r2SCAN molecular dynamics gives a lattice Sb atom given an initial recoil energy in GaSb (gallium(III) antimonide) (space group F-43m, No. 216) (single 8.29 eV recoil event, 4 Ga nearest neighbours, 144-atom supercell at 0 K, initial velocity ~3° from [-1-1-1] and 3° from the vector to one of those neighbours, aimed to miss the Ga atom 2.6 Å ahead by 0.1 Å) a PE at 8.04 fs, referenced to the perfect lattice of 0.49 eV, a PE at 11.25 fs, referenced to the perfect lattice of 1.02 eV, a PE at 18.1 fs, referenced to the perfect lattice of 2.70 eV, a PE at 26.53 fs, referenced to the perfect lattice of 4.18 eV, a PE at 35.44 fs, referenced to the perfect lattice of 3.43 eV and a PE at 50.74 fs, referenced to the perfect lattice of 2.53 eV.
r2SCAN on r2SCAN+rVV10 geometries gives an Al atom (bonded to 3 C, and to N of the surface) of intact adsorbed AlEt3 on clean GaN(10-10) surface (θ = 1.01 nm⁻²) (remark: at best metastable, as a reacted form is lower) a ground-state Bader charge of Al of 2.30 e, a Bader atomic charge q(Al) in the core-hole final state, hole charge counted of 2.32 e and a screening electrons gained by the adsorbate with the core hole (Bader count, which overstates charge transfer) of 0.31.
r2SCAN+rVV10 gives single Re atom on suspended single-layer InSe with one V_Se in the top face (at the saddle point for penetration through the sheet) a structural deformation energy of the sheet of 5.78 eV.
r2SCAN + one-dimensional multiphonon theory with HSE06 coupling gives Si(C)-F(i) in 4H-carborundum (space group P63mc, No. 186) (C_k site, net magnetic moment 0 μB when the charge is +3 and 1 μB when it is +2) (remark: one charge is never the lowest (negative U); the carrier changes its orbital on the way; from an extrapolated curve; other routes probably dominate; such values missed their lab check badly, and real capture can be far faster) a direct NMP electron capture cross section, 300 K, charge state +3 of 2.1e-14 cm².
RPBE on r2SCAN geometries predicts that the Y(Hf) defect in Hf (hafnium metal) (space group P63/mmc, No. 194) (remark: not checked against measurements) has a dissolution energy of Y, referenced to bulk Y of 0.43 eV.
r2SCAN+rVV10 gives the reaction P-O + HBr → P-Br + H-O of one molecule with one P-O bond in borophosphosilicate glass with three B and two P to 14 Si (modelled as Si28B6P4O75) (at one 1.56 Å bond picked as typical, with the attacked P bonded to 4 O, and the leaving O to 1 P and 1 Si at an angle of 138° to the bond, with the molecule beside it, before it reacts) (remark: the glass is a bond-switching model) a Bader charge on the attacked P atom of 3.77 e, a net atomic charge of the leaving O from Bader analysis of -1.59 e, a net atomic charge of the molecule's Br from Bader analysis of -0.32 e and a net Bader charge on the transferring H of 0.30 e.
r2SCAN+rVV10//rev-vdW-DF2 predicts that the dissociation of adsorbed Rh(cod)(Cp) into adsorbed Rh(cyclo[CH2CH2CHCHCH2CHCHCH])(Cp) and adsorbed H on Rh(211) (cod: 1,5-cyclooctadiene) (remark: the same calculation in rev-vdW-DF2 missed its lab check; an adsorbate's ring lies on the surface, and has nearly left its metal; the slab's lower magnetic state isn't used) has a transition-state energy relative to the adsorbed reactant of 0.44 eV.
TASK gives a V_O–2H complex near the HfO2/Si(001) interface (d = 2.7 Å from interface 1 (upper Si(001)/a-HfO2 interface) into amorphous HfO2) (remark: one site in one model; one charge is only metastable; the passivant doesn't stay bonded at the defect; the same calculation in HSE06 missed its lab check) a trap energy ET − EV for the +4/+2 transition, referenced to the Si valence band of -0.32 eV.
RPBE//rev-vdW-DF2 predicts that the reaction Ru(CH3NC(CH3)NCH2)(Me-amd)* → Ru(Me-amd)* + CH3NC(CH3)NCH2* on Ru(10-15) (Me-amd: N,N'-dimethylacetamidinate) has a transition-state energy relative to the adsorbed reactant of 0.42 eV.
r2SCAN on HSE06 geometries predicts that Pt on Al's site in α-Al2O3 (space group R-3c) (charge 0, spin 1/2, about C1 symmetry, nucleus: O with 4 Al at 1.82 to 2.01 Å, 4.26 Å from the atom with the most spin) (remark: the sign means little, as η is near 1) has a CQ(¹⁷O) of 2.05 MHz.
RPBE gives diffusive transport of nitrogen along the Σ5[001](310) symmetric tilt GB in tungsten (bcc) (remark: the same calculation in r2SCAN missed its lab check) a N_i migration barrier, [001] direction of 1.10 eV and a N_i migration barrier, [1-30] direction of 1.38 eV.
HSE06 gives Ta(Sn)-Zn(Sn) in rutile tin(IV) oxide (most stable geometry for each charge state) (remark: not checked against measurements) a variation in defect formation energy with Fermi level at the top of the valence band, charge state -1, isotropic volume change of -1.5% of -5 meV, a variation in defect formation energy with Fermi level at the top of the valence band, charge state -1, isotropic volume change of +1.5% of 0 meV, a formation energy at -2% (001) biaxial strain relative to the unstrained crystal, charge state -1, Fermi level at the valence band maximum of 33 meV, a formation energy at +2% (001) biaxial strain relative to the unstrained crystal, charge state -1, Fermi level at the valence band maximum of -53 meV, a change in defect formation energy at -1% strain under uniaxial stress along [100] for charge state -1, most favorable orientation, Fermi level at the VBM of 6 meV and a change in defect formation energy at +1% strain under uniaxial stress along [100] for charge state -1, most favorable orientation, Fermi level at the VBM of -2 meV.
r2SCAN predicts that PtAl2 (space group Fm-3m) (fluorite-type structure, in shear on (001) along [110], other stresses relaxed) (remark: past the first instability in r2SCAN) has a shortest interatomic distance d(Al–Al) at the highest stress for pairs that were neighbours before straining of 2.68 Å, a largest separation of initially neighboring aluminum atoms at the highest stress reached of 3.61 Å, a min. Pt-Al distance at max. stress (neighbors defined at zero strain) of 2.44 Å and a longest Pt-Al distance at maximum stress among pairs that are neighbours in the undeformed lattice of 2.94 Å.
ωB97M-V/C-PCM//B3LYP-D4 predicts that Mo–O bond cleavage in MoO2(OH)-OMoO2OH (a cluster model of MoO3) by H3PO4 in aqueous solution (4 additional explicit waters, etchant concentration 1 mol/L, via initial coordination of the entering group to the metal) (remark: this method missed its lab check; the change with temperature is unreliable; the metal has fewer neighbors than in many solids, so may react far more easily than its film; the metal may hold too few waters; ωB97M-V's barriers on metals are below measured ones; forms with a further bridge, which can be much lower, were left out) has a log10 of the Eyring rate constant per bond (s⁻¹) at 80 °C and 1 M etchant of 4.2 and a log10 of the Eyring rate constant per bond (s⁻¹) at 160 °C and 1 M etchant of 5.7.
HSE06 predicts that a-In-Ga-Zn-O (In:Ga:Zn = 1:3:2) containing an O_i defect (per-site values, averaged) (remark: a learned potential made the glass; not checked against measurements; it may sooner change its charge at some sites; a lower hop is often missed) has a lowest single-hop barrier (charge -2, the spare oxide ion moves on) of 0.94 eV.
r2SCAN+rVV10 predicts that the band of the rock of CH3 bonded to Si (the highest in wavenumber of 3 such; 3 modes per cell) at the reacting site before the step SiMe3* → SiMe2* + Me* (earlier: SiMe3(NMe2) dissociates at its bond to NMe2) on pristine Ir(111) (simulation cell of 1.0 nm²) (remark: not checked against measurements) has an IR intensity per cell from the dynamic dipole normal to the surface of 48 km/mol.
r2SCAN on r2SCAN+rVV10 geometries gives a polar o-phase (Pca21) ZrO2 (010) film with 6 layers of metal ions and vacuum on both sides (c as the polar axis, adsorbate-free 2×1 supercell of area 54 Å² containing 1 Sr_Zr and 1 V_O, dopants in the first cation layer from the surface) (remark: not checked against measurements) a solution energy E_sol referenced to NaCl-type SrO and monoclinic ZrO2 of -1.141 eV per Sr and a change in vacuum-level offset upon doping (face nearer the dopants minus far face) of -1.40 eV.
RPBE on r2SCAN+rVV10 geometries predicts that a shorted capacitor of polar (Pca21) Hf0.5Zr0.5O2 (001) between RuAl(110) electrodes (8 cation planes thick, ordered alloy, CsCl-type RuAl strained to fit the film, abrupt single-domain model, polarization counted from cubic fluorite, with 1/2 O removed and 1/2 N added for each outermost cation at its top interface, polarized away from the top interface) (remark: the same calculation in HSE06 missed its lab check) has an n-type Schottky barrier with polarisation pointing away from the interface of 1.45 eV, a φBn at the interface where P points from the film into the electrode of 1.48 eV, an EF − EV at the interface that the polarisation points away from of 2.70 eV and an EF − EV at the interface that the polarisation points towards of 2.67 eV.
harmonic transition-state theory on rev-vdW-DF2 predicts that Pt(CH2CHCH2)2(ads) → Pt(CH2CHCH2)(CH2CHCH)(ads) + H(ads) on Si-terminated PtSi(011), axes b < a < c, at an Pt precoverage of 17.7 nm⁻² (A = 1.58 nm²) (remark: this method missed its lab check on clean surfaces' barriers; the surface itself rearranges; DFT didn't follow the whole path; may be too fast, as any rise to the separated fragments isn't counted) has a lg(k_fwd/s⁻¹) at 200 °C of 0.2, a lg(k_fwd/s⁻¹) at 300 °C of 2.4 and a lg(k_fwd/s⁻¹) at 400 °C of 3.9.
ωB97X-D3(BJ) predicts that gaseous VCl3(OtBu) (name: (tert-butoxo)trichlorovanadium) has a net atomic charge of vanadium in the Hirshfeld scheme of 0.40 e, a lowest Hirshfeld partial charge on any Cl atom of -0.16 e, a most positive stockholder (Hirshfeld) charge of any Cl atom of -0.12 e, a Hirshfeld charge on the tert-butoxide ligand of 0.04 e, a Hirshfeld spin density on V of 0.92 and a lowest integrated spin density on a single Cl atom (Hirshfeld partitioning) of 0.00.
transition-state theory with Eckart tunneling on ωB97M-V//ωB97X-D3(BJ) gives the gas-phase addition Mo((CH3)3CN)2Cl2 + HCl → Mo((CH3)3CNH)((CH3)3CN)Cl3 (remark: not checked against measurements; may be far slower at low pressure) a log10 of the reaction efficiency k/k_coll at 100 °C in the high-pressure limit of -6.2, a log10 of the reaction efficiency k/k_coll at 200 °C in the high-pressure limit of -5.8, a log10 of the reaction efficiency k/k_coll at 300 °C in the high-pressure limit of -5.6 and a log10 of the reaction efficiency k/k_coll at 400 °C in the high-pressure limit of -5.4.
ωB97M-V/SMD//B3LYP-D4 gives Si–N bond cleavage in Si(CH3)2(NH2)-NHSiH3 (a cluster model of SiCN) by H3PO4 together with H3O⁺ in aqueous solution (extra explicit H2O: 3, etchant: 1 mol/L, preassociated, mechanism: associative) (remark: this method missed its lab check) a ΔEel(separated reactants → reactant complex) of -115.8 kJ mol⁻¹, a first-intermediate (adduct) electronic energy relative to the free reactants of -117.1 kJ mol⁻¹, a relative electronic energy of TS2 (H transfer, separated reactants as zero) of -102.8 kJ mol⁻¹, an Eel(INT2, adduct) − Eel(separated reactants) of -151.0 kJ mol⁻¹, a TS3 electronic energy (Si-N bond breaks, vs. free reactants) of -130.4 kJ mol⁻¹ and a ΔEel(separated reactants → product complex) of -167.6 kJ mol⁻¹.
rev-vdW-DF2 predicts that a 5-atom iron cluster supported on β-Si3N4(10-10) bearing 4.5 NH2 and 4.5 NH per square nanometre (lowest total energy among the structures sampled, no cluster-surface reaction) (remark: the same calculation in r2SCAN+rVV10 missed its lab check; may include a change of the surface itself; a cluster changed between flat and heaped in this method; the flat form isn't level) has a formation energy per metal atom (reference: bulk metal) of 1.99 eV and a binding energy per atom relative to free atoms (positive = bound) of 3.04 eV.
DD-RSH-CAM predicts that the Ba(W) defect in WO3 (tungstic oxide) (space group P21/c, No. 14) has a (0/2-) thermodynamic transition level above the valence band edge of 2.34 eV, a (0/2-) thermodynamic transition level below the conduction band edge of 1.52 eV, a (2-/4-) thermodynamic transition level above the valence band edge of 2.86 eV and a (2-/4-) thermodynamic transition level below the conduction band edge of 1.00 eV.